First-principles data

Crystal, Symmetry, System, Functional, Result
Li5AgS4, C2/m, -, HSE06+BSE, ground-state direct-exciton binding energy 0.441 eV
chlorothiazide form I (C7H6ClN3O4S2), -, -, HSE06+BSE, ground-state direct-exciton binding energy 1.488 eV; optical gap (lowest bright exciton) 3.205 eV; n at 589 nm including e–h interaction 1.958
SrW2O6, C2/m, -, HSE06+BSE, ground-state direct-exciton binding energy 1.187 eV; optical gap (lowest bright exciton) 1.674 eV; strong-absorption onset (α = 10 μm⁻¹) 2.025 eV
HfTiGe2O8, I-4, under biaxial strain of +1.6% in the (001) plane, HSE06+BSE, ground-state direct-exciton binding energy 0.802 eV; optical gap (lowest bright exciton) 3.329 eV; optical reflectivity at a wavelength of 589 nm 15.66 %; index of refraction n for 589 nm light 2.310